Computed values

Formula & Space group & Case & Functional & Remark & Result \\
\hline
RuRhAl2 & #225 & - & GGA-PBEsol & - & average volume per atom 13.2 Å³/atom \\
ordered GeSn1.5Si0.5N4 & #6 & (100) biaxial strain, ε = -1.5% & r²SCAN & - & strain-induced change in total energy 5.707 meV atom⁻¹; mean in-plane normal stress in the tension-positive convention -4.027 GPa \\
Sr2AlBiO6 & #225 & P = 3 GPa & r²SCAN & doubtful & calculated Eg (direct) 0.993 eV \\
L12 NiPt3 & Pm-3m & - & LDA & doubtful & total magnetic moment per atom 0.26 μB per atom \\
FeCr2CSn & P4/mmm & - & MACE-MPA-0 (machine-learned potential) & - & bulk modulus K 141 GPa \\
SiO2 (silicon dioxide) & #180 & under +1.2% shear between [0001] and [11-20] & GGA-PBEsol & doubtful & harmonic average of the effective mass of holes over crystal directions 2.401 m₀ \\
ordered Ge0.5Si0.5S2 & #82 & [110] axis strained uniaxially by +1.2% & WC & - & me* 0.65 m₀ \\
Ni4AuCuSn2 & #166 & - & GGA-PBE & - & heat of formation -0.12 eV atom⁻¹ \\
ZnCl2 (zinc dichloride) & #166 & P = 0.5 GPa & PBE+D3(BJ) & - & total (electronic + ionic) dielectric constant 9.2 \\
ordered Hf0.25Zr0.5Ti0.25Si2 & #8 & under +4.5% shear between [001] and [010] & LDA & - & density of states within about 0.4 eV of the Fermi energy 0.272 states/eV per atom \\
tetragonal perovskite lead titanium oxide & - & - & HSE06 & - & calculated E_gap 2.91 eV \\
Ti3Nb3Al2C4 & #164 & - & GGA-PBEsol & - & volumetric mass density 5.670 g/cm^3; mean NN distance 2.248 angstrom; length of lattice vector a 3.083 angstrom; length of lattice vector c 18.66 angstrom; mean first-shell distance at the Nb site 2.187 angstrom \\